Computed values

- ZnSe [F-43m], perfect screw dislocation, Burgers vector 1/2⟨110⟩, line along ⟨110⟩, lowest core structure found, dipole array with cores 20 Å apart: r2SCAN (remark: not checked against measurements) shortest Zn-Se bond length at the dislocation core 2.31 Å, largest Zn–Se bond distance in the core region 2.59 Å